Computed values

Task: estimate the r2SCAN+rVV10 result for Sn<sub>2</sub>GeF<sub>8</sub> (C2/m).
Answer: theoretical direct gap E<sub>g</sub>,dir with spin-orbit coupling included 4.23 eV

Q: What does r2SCAN+rVV10 give for Sr<sub>5</sub>Sn<sub>2</sub>P<sub>6</sub> (Pbam)?
A: The theoretical direct gap E<sub>g</sub>,dir with spin-orbit coupling included is 0.68 eV.

Q: What does r2SCAN+rVV10 give for CsCu<sub>2</sub>ICl<sub>2</sub> (P2<sub>1</sub>/m)?
A: The theoretical direct gap E<sub>g</sub>,dir with spin-orbit coupling included is 2.44 eV.

Task: estimate the r2SCAN+rVV10 result for Sc2TeSe2 (Immm).
Answer: theoretical direct gap E<sub>g</sub>,dir with spin-orbit coupling included 1.37 eV

Q: What does r2SCAN give for La<sub>3</sub>BiO<sub>6</sub> (R-3)?
A: The theoretical direct gap E<sub>g</sub>,dir with spin-orbit coupling included is 2.87 eV.

Task: estimate the r2SCAN result for lanarkite-type Pb<sub>2</sub>MoO<sub>5</sub>.
Answer: theoretical direct gap E<sub>g</sub>,dir with spin-orbit coupling included 3.28 eV

Task: estimate the r2SCAN+rVV10 result for HgZnTe<sub>2</sub> (Cm).
Answer: theoretical direct gap E<sub>g</sub>,dir with spin-orbit coupling included 0.29 eV

Task: estimate the r2SCAN result for BiAlTeO<sub>6</sub> (P312).
Answer: theoretical direct gap E<sub>g</sub>,dir with spin-orbit coupling included 2.55 eV